First-principles data

Formula; Symmetry; Theory; Result
tetragonal RuNb₁₄Ta; P4/mmm, tetragonal; r2SCAN; "average Bader volume per Ta atom 19.1 Å^3; average Bader volume per Nb atom 17.3 Å^3; average Bader volume per Ru atom 20.9 Å^3"
triclinic La₁₀C₄I₁₅; P1̄, triclinic; r2SCAN+rVV10; cell volume per atom 35.6 Å³/atom